When a barium cuprate(111) slab (Cmcm) (outermost layer half a plane of Cu, subsurface O) is calculated with DFT-r2SCAN, the filled surface-state level above Ev is 0.16 eV, the unoccupied surface-state position below the conduction band edge is 0.28 eV and the direction-averaged surface stress (tensile positive) is 0.4 N/m.
We ran r²SCAN+U on the (311) surface of spinel CdFe2O4 (Fd-3m) (ending in half a plane of Fe over 2 O) and found that its filled surface-state level above Ev is 0.44 eV, its unoccupied surface-state position below the conduction band edge is 0.88 eV and its direction-averaged surface stress (tensile positive) is 1.7 N/m.
We ran DFT-r2SCAN on a SnCo4S8(100) slab (F-43m) (outermost layer 2 S, subsurface 2 Co) and found that its filled surface-state level above Ev is 0.26 eV and its direction-averaged surface stress (tensile positive) is 0.9 N/m.
We ran DFT-r2SCAN on the (001) surface of GaO (P41212) (ending in Ga over O) and found that its filled surface-state level above Ev is 0.18 eV, its unoccupied surface-state position below the conduction band edge is 1.11 eV and its direction-averaged surface stress (tensile positive) is 1.0 N/m.
When a (01-12) slab of minrecordite (CaZnC2O6) (outermost layer half a plane of O, subsurface C, O, half a plane of O and CaZn) is calculated with DFT-r2SCAN, the filled surface-state level above Ev is 0.26 eV and the direction-averaged surface stress (tensile positive) is 0.5 N/m.
We ran DFT-r2SCAN on an alpha-hexaboron monoxide(01-12) slab (outermost layer B, subsurface 2 B) and found that its filled surface-state level above Ev is 0.29 eV and its direction-averaged surface stress (tensile positive) is -1.8 N/m.
When the (100) surface of Ca2Mg2As3 (C2/m) (ending in Ca over As) is calculated with DFT-r2SCAN, the filled surface-state level above Ev is 0.15 eV and the direction-averaged surface stress (tensile positive) is 0.0 N/m.
We ran DFT-r2SCAN on a magnesium disulfate(01-1) slab (P-1) (outermost layer O, subsurface S and O) and found that its filled surface-state level above Ev is 0.95 eV and its direction-averaged surface stress (tensile positive) is 0.5 N/m.